According to PBEsol, NbTi7C4 [R3m, #160] (remark: doubtful) has a basal-plane ρ_e-ph at 300 K of 62.78 μΩ·cm, a ρ_ph(300 K) along c of 78.08 μΩ·cm, an e-ph coupling constant of 0.398 and an electron MFP at 300 K of 5.973 nm.
According to r2SCAN, Ru3V2Zr [P4/mmm, #123] has a basal-plane ρ_e-ph at 300 K of 35.16 μΩ·cm, a ρ_ph(300 K) along c of 69.37 μΩ·cm, an e-ph coupling constant of 0.689 and an electron MFP at 300 K of 4.455 nm.
At the PBEsol level, Al2BaH2 [P-3m1, #164] (remark: doubtful) shows a basal-plane ρ_e-ph at 300 K of 24.68 μΩ·cm, a ρ_ph(300 K) along c of 33.02 μΩ·cm, an e-ph coupling constant of 0.073 and an electron MFP at 300 K of 40.36 nm.
According to r2SCAN, Al3Ti2Hf2 [P6/mmm, #191] has a basal-plane ρ_e-ph at 300 K of 40.42 μΩ·cm, a ρ_ph(300 K) along c of 13.08 μΩ·cm, an e-ph coupling constant of 0.217 and an electron MFP at 300 K of 9.262 nm.
At the r2SCAN level, VZr2C3 [P-3m1, #164] (cell parameters taken from Ta2VC3) shows a basal-plane ρ_e-ph at 300 K of 42.97 μΩ·cm, a ρ_ph(300 K) along c of 25.84 μΩ·cm, an e-ph coupling constant of 0.578 and an electron MFP at 300 K of 4.020 nm.
At the PBEsol level, IrTaZr2 [P42/mmc, #131] (cell parameters taken from Ti2TaIr) shows a basal-plane ρ_e-ph at 300 K of 26.66 μΩ·cm, a ρ_ph(300 K) along c of 31.12 μΩ·cm, an e-ph coupling constant of 0.519 and an electron MFP at 300 K of 4.010 nm.
At the r2SCAN level, AlMoNb2C2 [P63mc, #186] shows a basal-plane ρ_e-ph at 300 K of 53.05 μΩ·cm, a ρ_ph(300 K) along c of 127.2 μΩ·cm, an e-ph coupling constant of 0.585 and an electron MFP at 300 K of 3.037 nm.
At the r2SCAN level, Cu4Al2Ca [I4/mmm, #139] (cell parameters taken from CaMg2Cu4) shows a basal-plane ρ_e-ph at 300 K of 14.96 μΩ·cm, a ρ_ph(300 K) along c of 22.91 μΩ·cm, an e-ph coupling constant of 0.454 and an electron MFP at 300 K of 8.426 nm.
At the r2SCAN level, BaLiCuSi [R3m] (on the lattice of BaPdCuSi) shows a basal-plane ρ_e-ph at 300 K of 28.81 μΩ·cm, a ρ_ph(300 K) along c of 93.44 μΩ·cm, an e-ph coupling constant of 0.389 and an electron MFP at 300 K of 7.071 nm.
At the PBEsol level, Pd2PtAg [P4/mmm, #123] (cell parameters taken from MgPtPd2) shows a basal-plane ρ_e-ph at 300 K of 6.126 μΩ·cm, a ρ_ph(300 K) along c of 5.418 μΩ·cm, an e-ph coupling constant of 0.272 and an electron MFP at 300 K of 16.00 nm.
According to r2SCAN, ε-TiO (remark: doubtful) has a basal-plane ρ_e-ph at 300 K of 23.79 μΩ·cm, a ρ_ph(300 K) along c of 26.98 μΩ·cm, an e-ph coupling constant of 0.097 and an electron MFP at 300 K of 24.14 nm. In experiments on TiO (phase not stated), the resistivity is 300 μΩ cm (approximate value, composition within wide homogeneity range) and the resistivity is 170 μΩ cm.
At the r2SCAN level, Al2Cu5Au [I4/mmm, #139] shows a basal-plane ρ_e-ph at 300 K of 5.199 μΩ·cm, a ρ_ph(300 K) along c of 6.224 μΩ·cm, an e-ph coupling constant of 0.331 and an electron MFP at 300 K of 14.72 nm.